Simulation summary

F/Si(100)-(2×1) (two F per dimer, one on each atom), one impact of a neutral 15 eV Ar atom, perpendicular incidence, impact site 0.1 Å from the centre of the largest hollow among the top atoms, path missing Si (1.2 Å below the top) by 1.89 Å and Si (2.5 Å below the top) by 0.15 Å, slab temperature 0 K, at the time of peak projectile force
functional: PBEsol on r2SCAN geometries
remark: not checked against measurements; one trajectory, not a mean
potential energy (relative to the slab at rest and the projectile far away): 8.21 eV